{"formula": "Zn2HgTe3", "sg": "Cc", "xc": "r2SCAN and r2SCAN+rVV10", "remark": "signs depend on the cell's orientation", "Pockels tensor component r33 [pm/V]": -9.23, "Pockels tensor component r21 [pm/V]": -6.20, "Pockels tensor component r62 [pm/V]": -5.78, "Pockels tensor component r11 [pm/V]": 5.55, "Pockels tensor component r23 [pm/V]": 4.66, "Pockels tensor component r51 [pm/V]": 4.24}